amorphous InGaZnO$_{4}$, O atom (bonded to 2 In and 1 Zn; 3.80 Å from the defect) at interstitial H (charge +1; as a hydroxyl; nearest metals Ga at 2.3 Å, Ga at 2.4 Å, Zn at 2.6 Å, Zn at 2.6 Å and Ga at 2.9 Å) by HSE06 on r²SCAN geometries (remark: such values missed their lab check; a learned potential made the glass) => quadrupole coupling C_Q of ¹⁷O 3.80 MHz
methyl-functionalized amorphous SiO$_{2}$ (model of SiOCH) with 2.8 Si-CH$_{3}$/nm² and 1.4 OH/nm², reaction O-H* + HfCp2Cl2 → O-Hf(C5H5)Cl2* + CpH (HfCp2Cl2 = dichlorobis(cyclopentadienyl)hafnium), A = 1.45 nm² per cell by r²SCAN+rVV10 (remark: one patch of a glass that a learned potential made; the slab may have a lower form) => length of the new Hf-O bond in the product 1.92 Å
hexagonal Ru (P6$_{3}$/mmc), isolated 2.35 nm thick (0001) slab, 11-monolayer film, J ∥ [11$\bar{2}$0], 300 K by PBEsol on rescaled r²SCAN geometries (remark: not checked against measurements) => ballistic conductance per width (Fermi level shifted by -0.2 eV) 44.6 G₀/nm, ballistic conductance per width (Fermi level shifted by -0.1 eV) 44.6 G₀/nm, ballistic conductance per width (Fermi level shifted by +0.1 eV) 48.8 G₀/nm, ballistic conductance per width (Fermi level shifted by +0.2 eV) 49.4 G₀/nm
Ga(NH$_{3}$)(H$_{2}$O)$_{5}$³⁺ (aq), octahedral, S = 0 by B3LYP-D4/C-PCM with no outer waters => highest harmonic wavenumber 3788 cm-1